DFT results

Crystal; Case; Theory; Remark; Result
a-InZnO (In:Zn = 1:2); "Zn atom (neighbours O at 1.95, 2.00 and 2.06 Å; H at 1.60 Å; nearest metal Zn at 2.71 Å; 1.6 Å from the defect) at an O vacancy holding one H (charge -1; as H on metal; the missing O was bonded to 1 In and 3 Zn; nearest metals In at 1.9 Å, Zn at 1.9 Å, Zn at 2.3 Å, Zn at 2.4 Å and Zn at 3.6 Å)"; r2SCAN; "not checked against measurements; a learned potential made the glass; it may ionize in a larger cell; metals trap two of the electrons, and in HSE06 such forms are almost never as stable as charge +1; without the cell's charged background, about 0.2 eV higher per unit of positive charge; with the core hole its sign may differ"; "initial-state Zn 1s binding-energy shift (relative to its element's mean in the defect-free film) 0.59 eV; initial-state Zn 1s binding-energy shift (relative to the same atom without the defect) 0.47 eV"
scission of CH3OH* into CH2OH* and H* on the (100) face of the δ phase of Ni2Si terminated by Ni (axes b < a < c); -; harmonic transition-state theory on RPBE//rev-vdW-DF2; -; "log10 of the forward rate constant in s⁻¹ (200 °C) 1.6; log10 of the forward rate constant in s⁻¹ (300 °C) 3.4; log10 of the forward rate constant in s⁻¹ (400 °C) 4.7; log10 of the backward rate constant in s⁻¹ (300 °C, per site at unit coverages) 9.1; log10 of the reaction probability per collision from the gas (300 °C) -10.2"